- intermetallic Y4ScCu5 in P4/mmm, No. 123: r2SCAN meta-GGA ε′(633 nm) -2.9, ε″(633 nm) 5.9
- Ba2UMg2As4 in C2/m: HSE06 hybrid DFT calculated Eg (direct) 0.94 eV
- InGa3Sn2 in Cmmm: r2SCAN meta-GGA average atomic basin volume of indium from Bader analysis 23.3 Å3, average atomic basin volume of gallium from Bader analysis 20.5 Å3, average atomic basin volume of tin from Bader analysis 25.4 Å3
- C12H12Dy2N2O16 in P-1, No. 2: r2SCAN+rVV10 average atomic basin volume of nitrogen from Bader analysis 10.5 Å3, average atomic basin volume of hydrogen from Bader analysis 4.6 Å3, average atomic basin volume of dysprosium from Bader analysis 12.9 Å3, average atomic basin volume of carbon from Bader analysis 5.9 Å3, average atomic basin volume of oxygen from Bader analysis 15.8 Å3
- intermetallic ScZr2Pd2 in P4/mbm, No. 127: r2SCAN meta-GGA single-crystal elastic constant C11 157 GPa, single-crystal elastic constant C12 121 GPa, single-crystal elastic constant C13 103 GPa, single-crystal elastic constant C33 172 GPa, single-crystal elastic constant C44 42.5 GPa, single-crystal elastic constant C66 47.0 GPa
- calcium bismuth iodide Ca8Bi5I in I-4, No. 82: r2SCAN+rVV10 nearest-neighbour Ca–Bi distance 3.15 angstrom, nearest-neighbour Ca–I distance 3.33 angstrom
- Ag2GeO4 in Fddd, No. 70: r2SCAN meta-GGA calculated E_gap 0.2 eV
- intermetallic CaRhGa in Pnma, No. 62: r2SCAN meta-GGA principal component of the electric field gradient at the gallium site 4.42 ×10²¹ V/m², asymmetry parameter η of the Ga EFG tensor 0.59, size of the Ga NMR quadrupolar coupling CQ 18.3 MHz, max. NQR freq. (Ga) 9.64 MHz
- intermetallic ScNiRhPd in Pmmm, No. 47: r2SCAN meta-GGA principal component of the electric field gradient at the scandium site 0.65 ×10²¹ V/m², asymmetry parameter η of the Sc EFG tensor 0.21, size of the Sc NMR quadrupolar coupling CQ 3.47 MHz, max. NQR freq. (Sc) 0.739 MHz, principal component of the electric field gradient at the nickel site -2.13 ×10²¹ V/m², asymmetry parameter η of the Ni EFG tensor 0.24
- strontium bismuth nickel oxide Sr5BiNi2O10 in I4/mmm, No. 139: r2SCAN+U density of states at the Fermi level 0.15 per eV per atom
- intermetallic LaPtAu in C2/m, No. 12: r2SCAN meta-GGA imaginary part of the interband dielectric function at 3 eV 14, imaginary part of the interband dielectric function at 5 eV 8.2
- DyPtSi in Pnma: r2SCAN meta-GGA ε′(633 nm) 1.7, ε″(633 nm) 15
- RbCdAsO4 in R-3, No. 148: r2SCAN meta-GGA volume 18 Å3/atom
- intermetallic Sc6Pb5 in Ibam, No. 72: r2SCAN meta-GGA single-crystal elastic constant C11 144 GPa, single-crystal elastic constant C12 47.9 GPa, single-crystal elastic constant C13 35.1 GPa, single-crystal elastic constant C22 131 GPa, single-crystal elastic constant C23 32.5 GPa, single-crystal elastic constant C33 114 GPa
- silver selenide Ag2Se in Pnma, No. 62: r2SCAN meta-GGA nearest-neighbour Ag–Se distance 2.66 angstrom
- intermetallic BaAl in R-3m, No. 166: r2SCAN+rVV10 principal component of the electric field gradient at the barium site -4.09 ×10²¹ V/m², asymmetry parameter η of the Ba EFG tensor 0.00, size of the Ba NMR quadrupolar coupling CQ 23.3 MHz, max. NQR freq. (Ba) 11.7 MHz, principal component of the electric field gradient at the aluminum site 0.96 ×10²¹ V/m², asymmetry parameter η of the Al EFG tensor 0.00